First-principles data

| compound | space group | case | method | remark | result |
|---|---|---|---|---|---|
| one Ga-for-Si substitution 3.1 Å deep in PtSi(011) with Si termination | - | axes b < a < c | RPBE on rescaled rev-vdW-DF2 geometries | the same calculation in rev-vdW-DF2 missed its lab check on pure metals | Ga-on-Si defect formation energy E_f (chemical potentials: gas-phase GaH3 − 3/2 H2 for Ga, elemental solid for Si) -1.31 eV; segregation energy relative to the equivalent site 5.1 Å below the surface (negative if this site is favored) 0.04 eV |
| carbon dangling bond back-bonded to three silicon atoms near the interface of SiO2 on the polar basal faces of 4H-SiC (model #4) | - | 1.0 Å into the 4H-SiC from interface 2, the C face, (000-1), of 4H-SiC against SiO2, Fermi level at the VBM of 4H-SiC, against H2 molecules | HISS | one site in one model; not checked against measurements | defect formation energy from the H-passivated site, charge state +1 2.36 eV; defect formation energy from the H-passivated site, charge state 0 2.19 eV; defect formation energy from the H-passivated site, charge state -1 4.29 eV |
| amorphous gallium zinc oxide with an atomic Ga:Zn ratio of 5:1 | - | O atom (neighbours Ga at 1.87 Å (which has 4 O), Ga at 1.87 Å (4 O), Ga at 1.89 Å (4 O); 2.83 Å from the defect) at an O vacancy holding one H (charge 0; as H on metal; the missing O was bonded to 3 Ga; nearest metals Ga at 1.7 Å, Ga at 1.8 Å, Ga at 2.0 Å, Ga at 3.2 Å and Ga at 3.5 Å) | LAK on r2SCAN geometries | a learned potential made the glass; this form is never the stable one in HSE06 | spin-up minus spin-down s-electron count in the atomic PAW sphere 0.008 electrons; p-electron spin moment of the atom within its PAW sphere 0.039 electrons |
| reduced-density amorphous InGaZnO4 (ρ = 5.24 g cm⁻³) | - | O atom (of a hydroxyl; neighbours In at 2.11 Å (which has 4 O), In at 2.13 Å (5 O); H at 0.964 Å; 0.96 Å from the defect) at an O vacancy holding two H (charge +2; as one H on metal and a hydroxyl; the missing O was bonded to 2 In and 2 Zn; nearest metals In at 2.0 Å, In at 2.2 Å, Zn at 2.2 Å, Zn at 2.3 Å and Ga at 3.4 Å) | LAK on r2SCAN geometries | such values missed their lab check; a learned potential made the glass | C_Q(¹⁷O) -7.18 MHz; ηQ 0.35 |
| Hf1 O4 Zr1 | Pc | Hf-site Ga, net spin 1 μB at charge 0 and 0 μB at charge -1 | DD-r2SCAN | the same atoms are lower as another defect; such values missed their lab check | vertical photoluminescence energy for electron capture at charge 0 3.57 eV |
| polar orthorhombic (Pca21) Hf0.5Zr0.5O2 with Ca on 3.12% of the cation sites and compensating vacancies on 1.56% of the O sites | - | (001) film at +2% biaxial strain, one quasi-random Zr16Hf15CaO63 cell, single domain, axis 1 the long one and 3 along the polarization as counted from fluorite | DFT (LDA) | not checked against measurements | d33,f (clamped film, out-of-plane) -5.78 pm/V |
| unsupported (0001) nanosheet of 2 cation layers taken from the wurtzite polymorph of GaN (P6_3mc) | - | 2×2 cell, with 1 × (N³⁻ added on the positive face and N³⁻ taken off on the negative face) per 35 Å² cell, faces named by its polarization as cut | r2SCAN on r2SCAN+rVV10 geometries | not checked against measurements; the film left that phase as it relaxed, and what it became depends on the search; the phase may yet survive in DFT; rough, as the bare film leaves this phase | surface charge-pair formation energy E_f with respect to the clean film (per pair, negative when favoured) 4.325 eV |
| Al1 Cu4 | P213 | r2SCAN structure | LAK | - | average Fermi velocity 5.55 ×10⁵ m/s |
| amorphous gallium zinc oxide with an atomic Ga:Zn ratio of 1:1 | - | Zn atom (neighbours O at 1.92, 1.98 and 1.99 Å; nearest metal Ga at 2.73 Å; 1.93 Å from the defect) at an O vacancy (charge +1; the missing O was bonded to 1 Ga and 3 Zn; nearest metals Zn at 1.9 Å, Zn at 1.9 Å, Ga at 2.0 Å, Zn at 2.1 Å and Zn at 3.7 Å) | HSE06 on r2SCAN geometries | not checked against measurements; a learned potential made the glass; the isotropic part lacks core polarization; this form is never the stable one in HSE06 | Fermi contact term a_iso for ⁶⁷Zn 140 MHz; ⁶⁷Zn HFC tensor principal value of least magnitude 133 MHz; intermediate-magnitude ⁶⁷Zn A-tensor principal component 135 MHz; largest-magnitude ⁶⁷Zn A-tensor principal component 152 MHz |
| the aqueous cleavage of the Si-N bond of Si(NHSiH3)3-NH2 (a cluster model of silicon nitride) by water (helped by H2SO4) | - | 3 further explicit waters, etchant at 1 mol/L, its parts already together, associative path | LC-ωPBE-D3(BJ)/SMD//B3LYP-D4 | this method missed its lab check | free energy of the Si–N bond-breaking transition state TS4 relative to the isolated reactants at 25 °C -10.9 kJ mol⁻¹; Gibbs free energy of the product complex relative to the separated reactants at 25 °C -86.2 kJ mol⁻¹ |
| adlayer of iPr-amd on Ni/Si-terminated NiSi(010) (axes b < a < c) | - | 1.73 nm² cell, iPr-amd: N,N'-diisopropylacetamidinate | rev-vdW-DF2 | a forced packing, past saturation | Φ at 2.3 adsorbates per nm² 2.76 eV; average Bader charge per adsorbate at a coverage of 2.3 nm⁻² -0.96 e |
| amorphous In-Ga oxide (In:Ga = 1:1) | - | Ga atom (bonded to 5 O at 1.92 to 2.01 Å), defect-free, quenched sample 1 | r2SCAN with semicore states | such values missed their lab check; a learned potential made the glass | ⁷¹Ga QCC (C_Q) 12.3 MHz |
| bare α-Al2O3 (0001) substrate | - | Si atom (in H5Si2; bonded to 2 H and Si, and to O of the surface) of reacted Si2H6 (split into H5Si2 (on O) and H (on Al)), coverage 0.73 per nm² | r2SCAN ΔSCF on r2SCAN+rVV10 geometries | its lab check passed, but had no case like this; other products may be lower | Si 2p3/2 XPS binding energy referred to the vacuum level of the surface before adsorption and calibrated to a single measured peak 106.97 eV |
| clean GaAs(001) with the β2(2×4) reconstruction | - | reaction PH3(g) → PH2* + H* (dissociative adsorption) at the two atoms of one dimer (bare As and bare As), the dimer is a top one, 2.55 nm² cell | HSE06-D3(BJ)//r2SCAN+rVV10 | r2SCAN+rVV10 missed its lab check on barriers | activation energy with respect to the adsorbed reactant 1.63 eV; ΔE‡ measured from the infinitely separated reactants 0.70 eV; Ea,rev (from an intermediate) 1.18 eV |
| GaAs:Ge (F-43m, [Ge] = 1.4×10²¹ cm⁻³, 6.25% of the Ga sublattice) | - | periodic array of neutral dopants, at the undoped r2SCAN lattice | DFT-r2SCAN | the same calculation in HSE06 missed its lab check | relative SOC correction to m_opt for the undoped host with rigid bands at the same electron concentration n 0.0 % |
| Al1 Ni1 | Pm-3m | free-standing (110) slab, 0.61 nm thick,, 3 atomic layers, with 8.6 H atoms/nm² adsorbed in an ordered layer on the top face, 300 K, current along [1-10] | PBEsol on rescaled r2SCAN geometries | not checked against measurements | width-normalized ballistic conductance 6.23 G₀/nm; specific ballistic conductance Gb/A 0.795 ×10¹⁵ S/m²; conductance per unit cross section relative to bulk in the ballistic limit 0.771; (σ/τ)/(σ/τ)_bulk at equal constant τ 0.580; ballistic conductance normalized to the clean-film value in the same crystallographic direction 0.901 |